Simulation summary

Crystal, Case, Theory, Remark, Result
amorphous InGaZnO4 cooled from the melt at 270 K/ps, "Ga atom (neighbours O at 1.79, 1.86, 1.86 and 1.89 Å; nearest metal Zn at 3.11 Å), defect-free, melt-quenched sample 2", r2SCAN, not checked against measurements; a learned potential made the glass, Ga 1s XPS binding energy shift (initial-state approximation) referenced to the mean of all Ga sites in the defect-free film 0.22 eV
amorphous Ga2O3, "Ga atom (bonded to 5 O; 3.90 Å from the defect) at an O vacancy (charge 0; the missing O was bonded to 3 Ga; nearest metals Ga at 1.3 Å, Ga at 1.7 Å, Ga at 2.4 Å, Ga at 3.3 Å and Ga at 3.7 Å)", r2SCAN, not checked against measurements; a learned potential made the glass; with the core hole its sign may differ, Ga 1s XPS binding energy shift (initial-state approximation) referenced to the mean of all Ga sites in the defect-free film -0.05 eV; initial-state gallium 1s core-electron binding energy minus that of the same atom without the defect 0.20 eV